Simulation summary

Q: What does HSE06-D3(BJ)//r2SCAN+rVV10 give for the etch step (*O)3Si(OH) + HF(g) + HF(g) → (*O)2SiF(OH) + *OH + HF(g) (HF breaking the Si-O back bond, with a second HF as the proton's relay) on amorphous SiO2 carrying 2.1 O-bound trimethylsilyl groups and 2.1 OH on each square nanometer (surface Si with pre-reaction bonds to O of 1.60, 1.61, 1.62 and 1.65 Å, of which the 1.60 Å one breaks, lateral cell area 1.45 nm²) (remark: r2SCAN+rVV10 missed its lab check on barriers; a higher saddle may lie on the way; one patch of a glass that a learned potential made; one site of one small amorphous model)?
A: The barrier height ΔE‡ above the adsorbed pre-reaction complex is 1.56 eV, the E(TS) − E(separated reactants) is 0.55 eV and the reverse barrier height measured from the adsorbed product state is 0.37 eV.

Task: estimate the rev-vdW-DF2//r2SCAN+rVV10 result for the reaction N-H* + TiF4 → N-TiF3* + HF (first ligand exchange) on β-Si3N4(0001) slab with 6.0 NH2 and 6.0 NH surface sites per nm² (in-plane supercell area of 1.50 nm²) (remark: r2SCAN+rVV10 missed its lab check on barriers).
Answer: intrinsic activation energy (adsorbed state to transition state) 1.30 eV, ΔE‡ relative to separated reactants 0.28 eV, Ea,rev (from adsorbed products) 0.01 eV and effective barrier with desorption included (largest climb from any state to a later one along the reaction path) 1.47 eV

Q: What does RPBE//r2SCAN+rVV10 give for the reaction Cl* + H* → HCl(g) (recombinative desorption) at two bonded surface atoms (In-Cl and P-H) on otherwise unpassivated InP(110) surface (A = 1.47 nm² per surface cell) (remark: r2SCAN+rVV10 missed its lab check on barriers)?
A: The activation barrier is 1.25 eV, the activation energy of the reverse reaction starting from the adsorbed products is 0.22 eV and the overall reaction barrier, maximum energy rise from any state to a subsequent state, including product desorption is 1.25 eV.

Task: estimate the r2SCAN+rVV10 result for the reaction Sb(CH3)3(g) → Sb(CH3)2* + CH3* (dissociative adsorption) at the two atoms of one dimer (bare As and bare As) on clean GaAs(001)-β2(2×4) (the dimer is a top one, 2.55 nm² cell) (remark: this method missed its lab check on barriers; a higher saddle may lie on the way; the adsorbed state is at another site).
Answer: ΔE‡ (from the adsorbed state) 3.16 eV

Q: What does rev-vdW-DF2//r2SCAN+rVV10 give for the etch step Cl2(g) → Cl (on a further Si) + Cl (on a further Si), with the surface's Si-Si and Si-Si parted, and Si-H formed (the first reaction of Cl2 near the Ge-Si back bond of (*Si)GeCl3) on Si(111) with one H bonded to every outermost Si atom (surface area of 1.15 nm² per cell) (remark: r2SCAN+rVV10 missed its lab check on barriers; another bond may react more easily)?
A: The barrier height measured from the adsorbed state is 0.54 eV, the energy of the transition state relative to the isolated reactants is 0.27 eV, the reverse activation energy is 1.06 eV and the maximum energy climb along the reaction path, from any state to a later one is 0.54 eV.

Task: estimate the PBE0-D3(BJ) on r2SCAN+rVV10 geometries result for the reaction La-O + NH3 → La-NH2 + H-O of one molecule with one La-O bond in glassy La2Hf2O7 (single 2.41 Å La–O bond, a low-TS, low-product choice, attacked La linked to 6 O, leaving O linked to 1 Hf and 2 La at angles of 86° and 117° to the bond) (remark: barely checked against measurements; a learned potential made the glass; other bonds change too; probably about 0.2 eV too low, to judge by coupled cluster on molecules; the search is unsure in glasses with a metal; next to no barrier is left with zero-point energy).
Answer: barrier height from the molecule's lowest-energy configuration adjacent to the bond 0.16 eV

Task: estimate the r2SCAN+rVV10 result for the reaction Br* + H* → HBr(g) (recombinative desorption) at an adatom and the nearest rest atom (Ge-Br and Ge-H) on otherwise clean Si(111)-2×2 with adatoms (in-plane supercell area of 1.54 nm²) (remark: this method missed its lab check on barriers; no saddle was found).
Answer: activation energy 1.82 eV

Task: estimate the rev-vdW-DF2//r2SCAN+rVV10 result for the reaction SiH2Cl* → SiH2* + Cl* (decomposition of an adsorbed fragment; the group's Cl moves to a surface Ge atom that is three or more bonds from its site, and its Si atom bonds to a surface Ge atom that is two bonds from its site) at the two atoms of one dimer (Ge-SiH2Cl and Ge-Cl) on otherwise clean Ge (001)-2×1 surface with −1.5% in-plane lattice strain (A = 2.48 nm² per surface cell) (remark: r2SCAN+rVV10 missed its lab check on barriers; a state with two lone dangling bonds may have a lower, spin-polarized form; the reference surface relaxed to a lower form).
Answer: activation barrier 1.01 eV and reverse activation energy 0.36 eV

Q: What does RPBE//r2SCAN+rVV10 give for the ligand transfer O* + SOBr2 → O-SOBr* + Br*, which hands Br to a top In atom (originally bonded to 5 O) on clean In2O3(111) slab with the bixbyite structure (surface area of 1.78 nm² per cell) (remark: not checked against measurements; the barrier may be largely the molecule's release from another site)?
A: The barrier height measured from the adsorbed state is 0.50 eV, the energy of the transition state relative to the isolated reactants is 0.49 eV and the reverse activation energy is 0.68 eV.

Q: What does RPBE//r2SCAN+rVV10 give for the reaction O-AlCl2* + H2O → O-AlCl(OH)* + HCl (co-reactant's ligand exchange; following O-H* + AlCl3 → O-AlCl2* + HCl; the grafted Al is bonded to one O and one OH of the surface) on amorphous HfO2 with 6.7 × 10¹⁴ OH groups/cm² (in-plane supercell area of 1.19 nm²) (remark: r2SCAN+rVV10 missed its lab check on barriers; a lower path may exist; one patch of a glass that a learned potential made; the barrier may be largely the molecule's release from another site)?
A: The intrinsic activation energy (adsorbed state to transition state) is 0.61 eV, the ΔE‡ relative to separated reactants is 0.53 eV, the Ea,rev (from adsorbed products) is 0.24 eV and the effective barrier with desorption included (largest climb from any state to a later one along the reaction path) is 0.61 eV.

Task: estimate the RPBE//r2SCAN+rVV10 result for the reaction SiMe3(NMe2) → SiMe3* + NMe2* (dissociative adsorption) on pristine Ni(111) surface (A = 0.83 nm² per surface cell) (remark: r2SCAN+rVV10 missed its lab check on barriers; a lower path may exist; other bonds change too; the saddle covers only part of the step; the saddle may be that of another motion).
Answer: ΔE‡ (from the adsorbed state) 1.38 eV, apparent activation energy (TS relative to the separated reactants) 2.05 eV, reverse activation energy 0.94 eV and overall barrier height, largest energy difference between any state and a later, higher one 2.05 eV

Q: What does r2SCAN+rVV10 give for the reaction Al(CH3)2* → AlCH3* + CH3* (decomposition of an adsorbed fragment; the group's CH3 moves to a surface In atom that is three or more bonds from its site, and its Al atom bonds to a surface N atom that is two bonds from its site) at two bonded surface atoms (In-H and N-Al(CH3)2) on otherwise unpassivated InN(10-10) surface (A = 1.61 nm² per surface cell) (remark: this method missed its lab check on barriers)?
A: The barrier height with respect to an intermediate is 0.14 eV and the reverse activation energy is 0.43 eV.

Q: What does RPBE//r2SCAN+rVV10 give for the reaction H2(g) → H* + H* (dissociative adsorption) at the two atoms of one dimer (bare As and bare As) on clean InAs(001)-β2(2×4) (the dimer is a top one, 2.96 nm² cell) (remark: r2SCAN+rVV10 missed its lab check on barriers)?
A: The ΔE‡ (from the adsorbed state) is 2.20 eV, the apparent activation energy (TS relative to the separated reactants) is 2.25 eV, the reverse activation energy is 1.36 eV and the overall barrier height, largest energy difference between any state and a later, higher one is 2.25 eV.

Q: What does r2SCAN+rVV10 give for the ligand transfer F* + B(NMe2)3 → NMe2* + BF(NMe2)2, which hands NMe2 to a top Ga atom (originally bonded to 3 F and 2 O) on fluorinated (010)-oriented beta-phase Ga2O3, fluorine areal density 11.6×10¹⁴ cm⁻² (surface area of 1.37 nm² per cell) (remark: this method missed its lab check on barriers; a lower path may exist; the surface is metastable, as it has a lower form)?
A: The barrier height measured from the adsorbed state is 0.87 eV, the energy of the transition state relative to the isolated reactants is -0.51 eV and the Ea,rev (from the adsorbed products) is 1.37 eV.

Q: What does r2SCAN+rVV10 give for the ligand transfer F* + AlCl(CH3)2 → CH3* + AlFCl(CH3), which hands CH3 to a top Al atom (originally bonded to 2 O and 2 F; already with 1 CH3 in place of as many F) on fluorinated α-Al2O3(0001), with 10.2 F per nm² (1.37 nm² cell) (remark: this method missed its lab check on barriers; a higher saddle may lie on the way; a lower path may exist; the saddle may be that of another motion; the starting surface has a lower form)?
A: The barrier height measured from the adsorbed state is 2.09 eV, the energy of the transition state relative to the isolated reactants is 0.40 eV and the Ea,rev (from the adsorbed products) is 0.85 eV.

Task: estimate the RPBE//r2SCAN+rVV10 result for the reaction N-H* + SiH2(NEt2)2 → N-SiH2(NEt2)* + HNEt2 (first ligand exchange) on TiN(111), with a full layer of NH in the places of the next N (0.93 nm² cell) (remark: r2SCAN+rVV10 missed its lab check on barriers; a higher saddle may lie on the way; crowded by its periodic images).
Answer: ΔE‡ (from the adsorbed state) 1.65 eV and apparent activation energy (TS relative to the separated reactants) 2.20 eV